| Crystal | Space group | Case | Method | Remark | Result |
|---|---|---|---|---|---|
| TlAlSe2 | I4/mcm | - | r²SCAN+SOC | The undoped crystal's own electrons and holes change the coefficient by 10 μV/K or more up to 10¹⁸ per cm³ at 600 K and up to 10¹⁹ at 900 K, and the second set's often at heavier doping and lower temperature too. Those values hang on the gap, and on giving electrons and holes the same relaxation time. r2SCAN usually makes a gap too narrow. HSE06 gives these bands a gap of 0.79 eV | Seebeck coefficient Sa of the undoped material at 600 K 115 μV/K; Seebeck coefficient Sa of the undoped material at 900 K 88 μV/K; Seebeck tensor component Scc at 600 K without doping -589 μV/K; Seebeck tensor component Scc at 900 K without doping -437 μV/K |
| TaLaO4 | Pbca | p-type carriers | r²SCAN+SOC | - | thermopower S with 1e+18 carriers/cm³ at room temperature 657 μV/K; thermopower S with 1e+19 carriers/cm³ at room temperature 460 μV/K; thermopower S with 1e+20 carriers/cm³ at room temperature 273 μV/K; thermopower S with 1e+21 carriers/cm³ at room temperature 111 μV/K |
| Cd2HgTe3 | Cmc21 | p-type carriers | r²SCAN+SOC | The undoped crystal's own electrons and holes change the coefficient by 10 μV/K or more up to 10¹⁸ per cm³ at 600 K and up to 10¹⁹ at 900 K, and the second set's often at heavier doping and lower temperature too. Those values, of which some even have their sign reversed, hang on the gap, and on giving electrons and holes the same relaxation time. r2SCAN usually makes a gap too narrow. HSE06 gives these bands a gap of 0.76 eV | (PF/τ)_max (300 K) 4.6 ×10¹⁰ W/(m K² s); (PF/τ)_max (600 K) 13 ×10¹⁰ W/(m K² s); (PF/τ)_max (900 K) 24 ×10¹⁰ W/(m K² s) |
| Nb3LaO9 | C2 | - | r²SCAN | - | elastic tensor component C44 49.9 GPa; elastic tensor component C55 66.0 GPa; elastic tensor component C66 35.2 GPa; elastic tensor component C15 -32.3 GPa; elastic tensor component C25 -17.7 GPa; elastic tensor component C35 6.3 GPa |